First-principles data

Crystal & Symmetry & System & Functional & Remark & Result \\
\hline
copper dibromide (CuBr$_2$) & P4/mmm & - & r2SCAN+D4 & - & average band velocity magnitude at E$_F$ 5.053 10⁵ m/s \\
AlSn$_3$ & P4/mmm & - & DFT (PBEsol) & doubtful & average band velocity magnitude at E$_F$ 11.23 10⁵ m/s \\
CoOPdS & R3m & -2% biaxial strain in the (11-20) plane & DFT (PBE) & - & average band velocity magnitude at E$_F$ 3.094 10⁵ m/s; E$_{strain}$ 11.21 meV/atom; mean biaxial stress (tension positive) -6.999 GPa \\
hafnium(III) nitride (HfN) & P6$_3$/mmc & - & DFT (PBE) & doubtful & average band velocity magnitude at E$_F$ 4.966 10⁵ m/s \\
B11 AgTi & P4/nmm & - & DFT (r2SCAN) & doubtful & average band velocity magnitude at E$_F$ 3.005 10⁵ m/s \\
L10 NiCu & P4/mmm & +1% uniaxial strain along [110] & rSCAN & - & average band velocity magnitude at E$_F$ 3.249 10⁵ m/s \\
InPtAgGa & F-43m & - & rev-vdW-DF2 & - & average band velocity magnitude at E$_F$ 8.869 10⁵ m/s \\
CuTi & P4/mmm & - & revPBE & - & average band velocity magnitude at E$_F$ 2.984 10⁵ m/s; maximum site-projected spin moment 0.571 μB \\
IrLi & P$\bar{6}$m2 & - & SCAN & - & average band velocity magnitude at E$_F$ 4.465 10⁵ m/s \\
Bi$_2$Cd & I4/mmm & - & PBE+D3(BJ) & doubtful & average band velocity magnitude at E$_F$ 9.594 10⁵ m/s \\
Ru$_2$TaTi & P4/mmm & +0.5% biaxial strain in the (001) plane & DFT (PBE) & - & average band velocity magnitude at E$_F$ 3.041 10⁵ m/s \\
AlPb$_2$ & I4/mmm & - & optB88-vdW & doubtful & average band velocity magnitude at E$_F$ 9.267 10⁵ m/s \\
Mo$_3$Ni & Pm$\bar{3}$m & on the lattice of Fe3Ni & DFT (PBEsol) & - & average band velocity magnitude at E$_F$ 7.852 10⁵ m/s; shear modulus (VRH average) 230.0 GPa; polycrystalline Young's modulus (Hill) 627.2 GPa; C$_{11}$ 900.1 GPa; C$_{12}$ 700.2 GPa; C$_{44}$ 397.5 GPa \\
CoOPtSe & R3m & +0.75% uniaxial strain along [1-100] & PW91 & - & average band velocity magnitude at E$_F$ 2.871 10⁵ m/s; E$_{strain}$ 0.287 meV/atom; uniaxial stress (tension positive) 0.867 GPa \\
ZrTiN2 & P-6m2 & - & DFT (PBE) & doubtful & average band velocity magnitude at E$_F$ 4.092 10⁵ m/s \\
CoFe & Pm-3m & +2% uniaxial strain along [111] & RPBE & doubtful & average band velocity magnitude at E$_F$ 3.842 10⁵ m/s \\
Mo$_3$Pd & Pm$\bar{3}$m & - & DFT (PBE) & doubtful & average band velocity magnitude at E$_F$ 5.684 10⁵ m/s \\
GdO$_2$Y & R3m & +1% biaxial strain in the (0001) plane & DFT (PBE) & - & average band velocity magnitude at E$_F$ 1.654 10⁵ m/s; maximum site-projected spin moment 6.900 μB; E$_{strain}$ 1.092 meV/atom; mean biaxial stress (tension positive) 1.866 GPa \\
Cu3Ni & I4/mmm & +2% uniaxial strain along [100], other dimensions held & DFT (r2SCAN) & - & average band velocity magnitude at E$_F$ 5.840 10⁵ m/s; E$_{strain}$ 2.733 meV/atom; uniaxial stress (tension positive) 4.291 GPa \\
CoTi & Pm$\bar{3}$m & on the lattice of CoFe & DFT (PBE) & - & average band velocity magnitude at E$_F$ 3.563 10⁵ m/s \\
CoFeNiPd & Pmmm & +3% biaxial strain in the (100) plane, other dimensions held & DFT (PBE) & doubtful & average band velocity magnitude at E$_F$ 3.585 10⁵ m/s \\
GdScTe2 & R-3m & -0.8% uniaxial strain along [1-100] & DFT (PBE) & - & average band velocity magnitude at E$_F$ 3.042 10⁵ m/s; maximum site-projected spin moment 6.845 μB \\
In2AuBi & F-43m & on the lattice of Li2AuBi & DFT (PBEsol) & doubtful & average band velocity magnitude at E$_F$ 8.075 10⁵ m/s \\
NiCoO2 & R-3m & on the lattice of PtCoO2 & DFT-LDA & - & average band velocity magnitude at E$_F$ 1.622 10⁵ m/s; maximum site-projected spin moment 0.001 μB \\